Simulation summary

crystal	space group	case	functional	remark	result
hydroxylated m-HfO2(-111) with 2.3 terminal and 2.3 bridging OH groups per nm²	-	loss peak (mostly the O-H stretch of OH bonded to Hf) in the infrared difference spectrum (after less before, reacting groups only, field normal to the surface, 20 cm-1 line width) of the step O-H* + O-Hf(OH)3* → (O)2Hf(OH)2* + H2O (earlier: HfCl4 binds at O-H and loses Cl as HCl, then H2O replaces the grafted group's Cl with OH, releasing HCl (three times)), 1.3 nm² cell	r2SCAN+rVV10	such values missed their lab check in r2SCAN+rVV10; the product may have lower forms	band position (harmonic approximation) 3948 cm-1
adsorbate-free AlN(10-10)	-	band of the antisymmetric C-H stretch of CH3 bonded to N (mixed with the C-H stretch of CH3 bonded to N; the 2nd highest in wavenumber of 3 such; 7 modes per cell) at the reacting site after the step Hf(NMe2)4 → Hf(NMe2)3* + NMe2*, 0.9 nm² cell	HSE06-D3(BJ)	the product may have lower forms	intensity-weighted band centre (harmonic) 3036 cm-1
α-quartz GeO2	P3121	Si on Ge's site next to Si on Ge's site, charge 0, C1 symmetry, local vibrational mode: the 11th highest of 16, in a phonon gap	r²SCAN	its lab check passed, but had no case like this; may lie within the host's longitudinal optical band	harmonic wavenumber ν̃ 629 cm-1
wurtzite ZnO	P63mc	Al on Zn's site next to Sn on Zn's site, charge +1, Cs symmetry, local vibrational mode: the 6th highest of 7, in a phonon gap	r²SCAN	its lab check passed, but had no case like this; the structure may be metastable in r2SCAN	harmonic wavenumber ν̃ 309 cm-1
(101)-oriented alpha-cristobalite SiO2 with 4.9 Q3 Si-OH surface sites per nm²	-	band of the Mo-Cl stretch of Cl bonded to Mo (one mode per cell) at the reacting site after the step O-MoCl4* + BEt3 → O-MoEtCl3* + BEt2Cl (earlier: MoCl5 binds at O-H and loses Cl as HCl), 1.6 nm² cell	PBEsol	such values missed their lab check in r2SCAN+rVV10; the product may have lower forms; less sure, as it couples to atoms that were held	band position (harmonic approximation) 329 cm-1
alpha-BeO	-	pair made of the O vacancy and H at an interstitial site, charge -1, Cs symmetry, local vibrational mode: the highest of 3	PBEsol at r2SCAN's lattice	-	harmonic wavenumber ν̃ 2306 cm-1
OH/H-terminated Ge(100)-(2×1) (one of each per dimer, all OH on the same side of the dimer row)	-	band of the N-C stretch of CH3 bonded to N (mixed with the N-C stretch of CH2 bonded to C and N; the higher in wavenumber of 2 such; 3 modes per cell) at the reacting site after the step O-H* + Hf(NEtMe)4 → O-Hf(NEtMe)3* + HNEtMe, 1.3 nm² cell	rev-vdW-DF2	the product may have lower forms	intensity-weighted band centre (harmonic) 1122 cm-1
Si(001)-(2×1) surface terminated with hydrogen except at the reaction site	-	band of the symmetric Ge-H stretch of GeH3 bonded to Ge (one mode per cell) at the reacting site after the step Ge2H6(g) → GeH3* + GeH3* (at the two atoms of one dimer (bare Si and bare Ge)), 2.4 nm² cell	rev-vdW-DF2	the product may have lower forms	band position (harmonic approximation) 2040 cm-1
bare Ir(111)	-	band of the rock of CH2 bonded to C and Zn (mixed with the rock of CH3 bonded to C; one mode per cell) at the reacting site before the step ZnEt* → Zn* + Et* (earlier: ZnEt2 dissociates at its bond to Et), 1.0 nm² cell	r2SCAN+rVV10	such values missed their lab check in r2SCAN+rVV10; noisy force constants	band position (harmonic approximation) 612 cm-1; vibrational wavenumber in the harmonic approximation with hydrogen exchanged for deuterium 463 cm-1
zinc-blende ZnSe	F-43m	Cl on Se's site next to In on Zn's site, charge 0, Cs symmetry, local vibrational mode: the only one	PBEsol at r2SCAN's lattice	the structure may be metastable in r2SCAN	harmonic frequency calculated in the 64-atom host supercell with one k-point 257 cm-1
amorphous Si3N4 with 4.3 F and 4.3 NH per nm²	-	band of the antisymmetric Si-N stretch of NH bonded to two Si (one mode per cell), 1.2 nm² cell	r2SCAN+rVV10	such values missed their lab check in r2SCAN+rVV10; one small patch, and a learned potential made the glass	band position (harmonic approximation) 959 cm-1
monoclinic ZrO2	-	pair made of N substituting for O and Si substituting for Zr, charge -1, at a 4-fold site of O, C1 symmetry, local vibrational mode: the 2nd highest of 3	r²SCAN	its lab check passed, but had no case like this; may lie within the host's longitudinal optical band	harmonic wavenumber ν̃ 835 cm-1; harmonic frequency with the defect's ²⁸Si replaced by ³⁰Si 831 cm-1; harmonic wavenumber after ¹⁴N → ¹⁵N isotopic substitution at the defect N atom 832 cm-1
uncovered (110) face of molybdenum	-	band of the Ti-Cl stretch of Cl bonded to Mo and Ti (one mode per cell) at the reacting site before the step TiCl3* → TiCl2* + Cl* (earlier: TiCl4 dissociates at its bond to Cl), 1.1 nm² cell	rev-vdW-DF2	such values missed their lab check in r2SCAN+rVV10	band position (harmonic approximation) 350 cm-1
wurtzite GaN	P63mc	B on Ga's site next to O on N's site, charge +1, Cs symmetry, local vibrational mode: the 2nd highest of 10	RPBE at r2SCAN's lattice	-	harmonic wavenumber ν̃ 927 cm-1
cubic Sc2O3	#206	pair made of Al substituting for Sc and the Sc vacancy, charge 0, C1 symmetry, local vibrational mode: the 2nd highest of 2 found about its light atoms, mostly of atoms other than the defect's Al and O	HSE06 at r2SCAN's lattice	its lab check passed, but had no case like this; may lie within the host's longitudinal optical band	harmonic wavenumber ν̃ 731 cm-1
hydroxylated α-Al2O3(0001) with a bridging OH density of 15.3 nm⁻²	-	band of the bend of CH bonded to two C and Ru (the 4th highest in wavenumber of 5 such; 2 modes per cell) at the reacting site after the step O-H* + Ru(EtCp)2 → O-Ru(EtCp)* + EtCpH, 1.4 nm² cell	PBEsol	such values missed their lab check in r2SCAN+rVV10; the product may have lower forms	intensity-weighted band centre (harmonic) 871 cm-1
bare Ru(0001)	-	band of the symmetric Ru-N stretch of N bonded to two C and two Ru (mixed with the motion of the slab's own bonds; one mode per cell) at the reacting site before the step NMe2* → NMe* + CH3* (earlier: NMe2 is adsorbed alone), 1.0 nm² cell	PBEsol	such values missed their lab check in r2SCAN+rVV10	band position (harmonic approximation) 316 cm-1
hydroxyl-terminated hexagonal La2O3(0001) with a surface OH density of 10.0 nm⁻²	-	band of the O-H stretch of hydrogen-bonded OH bonded to Hf and two La (one mode per cell) at the reacting site after the step O-H* + HfCl4 → O-HfCl3* + HCl, 1.2 nm² cell	PBEsol	such values missed their lab check in r2SCAN+rVV10; one of several forms of this termination; the product may have lower forms	band position (harmonic approximation) 3060 cm-1
diamond(111), with one H on each top C atom	-	band of the antisymmetric C-H stretch of CH3 bonded to N (the higher in wavenumber of 2 such; 3 modes per cell) at the reacting site after the step C-H* + Hf(NMe2)4 → C-Hf(NMe2)3* + HNMe2, 0.9 nm² cell	rev-vdW-DF2	the product may have lower forms	intensity-weighted band centre (harmonic) 2978 cm-1
4H-SiC	-	pair made of S substituting for C and a Si-on-C antisite defect, 4H polytype, charge +2, C1 symmetry, local vibrational mode: the highest of 3, in a phonon gap	HSE06 at r2SCAN's lattice	its lab check passed, but had no case like this	harmonic wavenumber ν̃ 691 cm-1